DFT results

- amorphous In-Ga-Zn-O (In:Ga:Zn = 1:2:1), In atom (bonded to 6 O; 2.67 Å from the defect) at interstitial H (charge +1; as a hydroxyl; nearest metals Zn at 2.4 Å, Ga at 2.5 Å, In at 2.7 Å, Zn at 2.8 Å and Zn at 2.9 Å): LAK on r2SCAN geometries (remark: such values missed their lab check, which had only other elements; a learned potential made the glass) C_Q (e²qQ/h) of ¹¹⁵In -171 MHz
- amorphous In-Zn mixed oxide with a molar In-to-Zn ratio of 2:1, In atom (bonded to 6 O at 2.08 to 2.35 Å), sample 6, generated by quenching, no defect introduced: r²SCAN (remark: such values missed their lab check, which had only other elements; a learned potential made the glass) C_Q (e²qQ/h) of ¹¹⁵In -209 MHz, EFG asymmetry parameter η 0.85
- amorphous In-Zn oxide (In:Zn = 5:1), In atom (bonded to 5 O; to 4 O without the defect; 3.11 Å from the defect) at an O vacancy (charge +2; the missing O was bonded to 3 In and 1 Zn; nearest metals Zn at 2.1 Å, In at 2.4 Å, In at 2.5 Å, In at 2.6 Å and In at 3.1 Å): LAK on r2SCAN geometries (remark: such values missed their lab check, which had only other elements; a learned potential made the glass) C_Q (e²qQ/h) of ¹¹⁵In 250 MHz
- amorphous In-Ga mixed oxide with a molar In-to-Ga ratio of 2:1, In atom (bonded to 6 O; 3.39 Å from the defect) at an O vacancy (charge +2; the missing O was bonded to 2 In and 1 Ga; nearest metals Ga at 2.0 Å, In at 2.0 Å, In at 2.5 Å, In at 3.4 Å and In at 3.4 Å): r²SCAN (remark: such values missed their lab check, which had only other elements; a learned potential made the glass) C_Q (e²qQ/h) of ¹¹⁵In 86 MHz, EFG asymmetry parameter η 0.43
- amorphous In2O3, In atom (bonded to 5 O at 2.03 to 2.37 Å), defect-free, quenched sample 6: r²SCAN (remark: such values missed their lab check, which had only other elements; a learned potential made the glass) C_Q (e²qQ/h) of ¹¹⁵In -347 MHz, EFG asymmetry parameter η 0.67
- amorphous In-Ga-Zn-O (In:Ga:Zn = 10:1:1), In atom (with a share of the trapped electrons; neighbours O at 2.14, 2.15 and 2.26 Å; nearest metal In at 2.85 Å; 2.05 Å from the defect) at an O vacancy (charge 0; the missing O was bonded to 3 In and 1 Zn; nearest metals In at 2.1 Å, In at 2.1 Å, Zn at 2.6 Å, In at 2.9 Å and Zn at 3.7 Å): r²SCAN (remark: such values missed their lab check, which had only other elements; a learned potential made the glass; the sign means little, as η is near 1) C_Q (e²qQ/h) of ¹¹⁵In 347 MHz, EFG asymmetry parameter η 0.89
- amorphous In-Ga-Zn-O (In:Ga:Zn = 2:1:3), In atom (bonded to 5 O; 2.83 Å from the defect) at interstitial H (charge -1; as a hydroxyl; nearest metals Zn at 2.4 Å, Zn at 2.5 Å, Ga at 2.5 Å, In at 2.8 Å and Ga at 3.0 Å): LAK on r2SCAN geometries (remark: such values missed their lab check, which had only other elements; a learned potential made the glass; metals trap two of the electrons, and in HSE06 such forms are almost never as stable as charge +1; includes a lasting rearrangement of the glass) C_Q (e²qQ/h) of ¹¹⁵In 326 MHz
- amorphous In-Ga oxide (In:Ga = 3:1), In atom (bonded to 5 O at 2.07 to 2.25 Å), defect-free, quenched sample 7: HSE06 on r2SCAN geometries (remark: such values missed their lab check, which had only other elements; a learned potential made the glass; the sign means little, as η is near 1) C_Q (e²qQ/h) of ¹¹⁵In 202 MHz
- amorphous In-Ga-Zn oxide (In:Ga:Zn = 2:3:1), In atom (bonded to 4 O; to 5 O without the defect; 2.21 Å from the defect) at an O vacancy (charge 0; the missing O was bonded to 3 In; nearest metals In at 1.4 Å, In at 2.1 Å, In at 2.2 Å, Ga at 3.1 Å and Zn at 3.3 Å): HSE06 on r2SCAN geometries (remark: such values missed their lab check, which had only other elements; a learned potential made the glass) C_Q (e²qQ/h) of ¹¹⁵In 129 MHz
- amorphous In-Ga mixed oxide with a molar In-to-Ga ratio of 1:2, In atom (bonded to 6 O; 3.75 Å from the defect) at interstitial H (charge -1; as H on metal; nearest metals Ga at 1.7 Å, In at 1.9 Å, Ga at 3.1 Å, Ga at 3.2 Å and In at 3.2 Å): r²SCAN (remark: such values missed their lab check, which had only other elements; a learned potential made the glass; usually not the lowest form at this charge; includes a lasting rearrangement of the glass) C_Q (e²qQ/h) of ¹¹⁵In 209 MHz, EFG asymmetry parameter η 0.49
- amorphous In-Ga-Zn-O (In:Ga:Zn = 4:1:1), In atom (with a share of the trapped electrons; neighbours O at 2.10, 2.12, 2.21 and 2.25 Å; H at 2.35 Å; nearest metal In at 2.99 Å; 1.93 Å from the defect) at an O vacancy with one H 2.5 Å away (charge -1; as H on metal; the missing O was bonded to 4 In; the metals nearest to the vacant site are In at 1.9 Å, In at 2.0 Å, In at 2.0 Å, In at 2.4 Å and In at 3.7 Å): HSE06 on r2SCAN geometries (remark: such values missed their lab check, which had only other elements; a learned potential made the glass; the structure isn't a minimum in HSE06; it may ionize in a larger cell; metals trap two of the electrons, and in HSE06 such forms are almost never as stable as charge +1; includes a lasting rearrangement of the glass) C_Q (e²qQ/h) of ¹¹⁵In -216 MHz, EFG asymmetry parameter η 0.45
- amorphous In-Ga-Zn-O (In:Ga:Zn = 1:4:1), In atom (bonded to 6 O at 2.12 to 2.34 Å), sample 6, generated by quenching, no defect introduced: r²SCAN (remark: such values missed their lab check, which had only other elements; a learned potential made the glass; the sign means little, as η is near 1) C_Q (e²qQ/h) of ¹¹⁵In -109 MHz, EFG asymmetry parameter η 0.99
- amorphous In-Ga-Zn oxide (In:Ga:Zn = 3:2:1), In atom (bonded to 5 O; to 6 O without the defect; 3.89 Å from the defect) at an O vacancy with one H 2.8 Å away (charge -1; as H on metal; the missing O was bonded to 4 In; the metals nearest to the vacant site are In at 1.7 Å, In at 2.0 Å, In at 2.2 Å, In at 2.4 Å and Ga at 3.4 Å): r²SCAN (remark: such values missed their lab check, which had only other elements; a learned potential made the glass; it may ionize in a larger cell; metals trap two of the electrons, and in HSE06 such forms are almost never as stable as charge +1) C_Q (e²qQ/h) of ¹¹⁵In 282 MHz, EFG asymmetry parameter η 0.20
- amorphous In-Ga-Zn-O (In:Ga:Zn = 3:1:1), In atom (bonded to 6 O; 3.12 Å from the defect) at an O vacancy holding two H (charge 0; as two H on metals; the missing O was bonded to 1 In and 2 Ga; nearest metals Ga at 2.0 Å, Ga at 2.2 Å, In at 2.7 Å, In at 3.4 Å and In at 3.6 Å): HSE06 on r2SCAN geometries (remark: such values missed their lab check, which had only other elements; a learned potential made the glass) C_Q (e²qQ/h) of ¹¹⁵In 273 MHz
- amorphous In-Ga mixed oxide with a molar In-to-Ga ratio of 1:1, In atom (bonded to 6 O; 3.00 Å from the defect) at interstitial H (charge +1; as a hydroxyl; nearest metals In at 2.6 Å, In at 2.6 Å, In at 3.0 Å, In at 3.4 Å and In at 3.4 Å): r²SCAN (remark: such values missed their lab check, which had only other elements; a learned potential made the glass) C_Q (e²qQ/h) of ¹¹⁵In 228 MHz, EFG asymmetry parameter η 0.29
- amorphous In-Ga-Zn-O (In:Ga:Zn = 1:1:2), In atom (bonded to 6 O at 2.07 to 2.44 Å), sample 7, generated by quenching, no defect introduced: HSE06 on r2SCAN geometries (remark: such values missed their lab check, which had only other elements; a learned potential made the glass) C_Q (e²qQ/h) of ¹¹⁵In 258 MHz
- amorphous In-Ga-Zn-O (In:Ga:Zn = 5:1:6), In atom (bonded to 6 O; 3.92 Å from the defect) at an O vacancy holding two H (charge 0; as two H on metals; the missing O was bonded to 4 Zn; nearest metals Zn at 1.9 Å, Zn at 1.9 Å, Zn at 1.9 Å, Zn at 2.2 Å and Ga at 3.5 Å): r²SCAN (remark: such values missed their lab check, which had only other elements; a learned potential made the glass; the sign means little, as η is near 1) C_Q (e²qQ/h) of ¹¹⁵In 146 MHz, EFG asymmetry parameter η 0.93
- amorphous In-Ga-Zn-O (In:Ga:Zn = 2:1:2), In atom (bonded to 5 O; 3.53 Å from the defect) at interstitial H (charge +1; as a hydroxyl; nearest metals Zn at 2.3 Å, Ga at 2.5 Å, Zn at 2.5 Å, In at 2.7 Å and Ga at 2.9 Å): HSE06 on r2SCAN geometries (remark: such values missed their lab check, which had only other elements; a learned potential made the glass) C_Q (e²qQ/h) of ¹¹⁵In 241 MHz
- amorphous In-Ga-Zn oxide (In:Ga:Zn = 3:1:2), In atom (bonded to 5 O; 3.50 Å from the defect) at an O vacancy (charge +2; the missing O was bonded to 2 In, 1 Ga and 1 Zn; nearest metals In at 2.0 Å, Ga at 2.1 Å, In at 2.6 Å, Zn at 2.8 Å and Zn at 3.2 Å): r²SCAN (remark: such values missed their lab check, which had only other elements; a learned potential made the glass; includes a lasting rearrangement of the glass; the sign means little, as η is near 1) C_Q (e²qQ/h) of ¹¹⁵In -134 MHz, EFG asymmetry parameter η 0.96
- amorphous In-Zn mixed oxide with a molar In-to-Zn ratio of 1:1, In atom (bonded to 6 O; 3.93 Å from the defect) at an O vacancy with one H 2.3 Å away (charge -1; as H on metal; the missing O was bonded to 1 In and 3 Zn; the metals nearest to the vacant site are In at 1.5 Å, Zn at 1.7 Å, Zn at 1.9 Å, Zn at 2.4 Å and Zn at 3.4 Å): HSE06 on r2SCAN geometries (remark: such values missed their lab check, which had only other elements; a learned potential made the glass; it may ionize in a larger cell; metals trap two of the electrons, and in HSE06 such forms are almost never as stable as charge +1) C_Q (e²qQ/h) of ¹¹⁵In 113 MHz
- amorphous In-Ga-Zn-O (In:Ga:Zn = 1:1:4), In atom (bonded to 6 O at 2.10 to 2.46 Å), sample 5, generated by quenching, no defect introduced: HSE06 on r2SCAN geometries (remark: such values missed their lab check, which had only other elements; a learned potential made the glass) C_Q (e²qQ/h) of ¹¹⁵In 215 MHz
- a-InGaZnO4 model prepared by cooling at 3 K/ps, In atom (bonded to 5 O; to 6 O without the defect; 1.93 Å from the defect) at an O vacancy (charge 0; the missing O was bonded to 1 In, 1 Ga and 1 Zn; nearest metals Ga at 1.6 Å, Zn at 1.6 Å, In at 1.9 Å, Ga at 3.5 Å and Ga at 3.6 Å): r²SCAN (remark: such values missed their lab check, which had only other elements; a learned potential made the glass) C_Q (e²qQ/h) of ¹¹⁵In -94 MHz, EFG asymmetry parameter η 0.39
- amorphous In-Zn mixed oxide with a molar In-to-Zn ratio of 1:3, In atom (bonded to 6 O; 3.13 Å from the defect) at an O vacancy holding one H (charge -1; as H on metal; the missing O was bonded to 1 In and 3 Zn; nearest metals In at 1.5 Å, Zn at 1.8 Å, Zn at 1.9 Å, Zn at 2.2 Å and In at 3.3 Å): LAK on r2SCAN geometries (remark: such values missed their lab check, which had only other elements; a learned potential made the glass; it may ionize in a larger cell; metals trap two of the electrons, and in HSE06 such forms are almost never as stable as charge +1) C_Q (e²qQ/h) of ¹¹⁵In 149 MHz
- amorphous In-Ga-Zn-O (In:Ga:Zn = 2:1:1), In atom (bonded to 5 O; 2.94 Å from the defect) at interstitial H (charge -1; as a hydroxyl; nearest metals Zn at 2.4 Å, Zn at 2.4 Å, Ga at 2.8 Å, In at 2.9 Å and Ga at 3.0 Å): HSE06 on r2SCAN geometries (remark: such values missed their lab check, which had only other elements; a learned potential made the glass; it may ionize in a larger cell; metals trap two of the electrons, and in HSE06 such forms are almost never as stable as charge +1) C_Q (e²qQ/h) of ¹¹⁵In -371 MHz